DFT results

With r²SCAN on r²SCAN+rVV10 geometries, we obtain for a surface Si atom (bonded to Si, and to 3 F of the adsorbate; 2.3 Å above the adsorbate-free surface's top heavy atom) beside reacted ClF3 (split into Cl (on Si) and 3 × F (on Si)) on H-capped Si(110) with H bonded 1:1 to the top-layer Si atoms (coverage = 0.80/nm2) (remark: other products may be lower) a Bader charge on Si in the ground state of 2.17 e and a Bader atomic charge q(Si) in the core-hole final state, hole charge counted of 2.21 e. Calculations on the Be_Si–P_C complex in 4H-SiC (4H, q = +1, Si site with 4 C at 1.89–1.90 Å and C site with 4 Si at 1.89 Å) with r2SCAN (remark: the ground state's spin is unsure) yield a ⟨q_Bader⟩ over 2 Si atoms at 3.4 Å from the defect centre of 2.74 e, a ⟨q_Bader⟩ over 2 Si atoms at 3.6 Å from the defect centre of 2.70 e, a ⟨q_Bader⟩ over 3 C atoms at 4.2 Å from the defect centre of -2.69 e and a Q_C (Bader, single atom at r = 5.1 Å from the defect centre) of -2.67 e.